| Crystal | System | Theory | Result |
|---|---|---|---|
| INT2 for Ta–O cleavage by HF in the Ta2O5 cluster model TaO(OH)2-OTaO(OH)2 in aqueous solution | 6 further explicit waters, etchant at 1 mol/L, a path on which the metal first binds the new group; at this point: with the bond whole and a new group other than water on the metal | ωB97M-V/SMD//B3LYP-D4 | Wiberg bond index of the Ta–O bond to the leaving group 0.44; IAO charge on the central Ta atom 1.96 e; leaving-oxygen IAO charge -0.82 e; WBI(Ta–F, new bond) 0.55 |
| third intermediate (INT3) in the aqueous cleavage of the Ta-O bond of TaO(OH)2-OTaO(OH)2, a cluster model of Ta2O5, by the HF2⁻ anion | 3 further explicit waters, etchant at 1 mol/L, a path on which the metal first binds the new group; at this point: with the bond whole and a new group other than water on the metal | ωB97M-V/SMD//B3LYP-D4 | Wiberg bond index of the Ta–O bond to the leaving group 1.01 |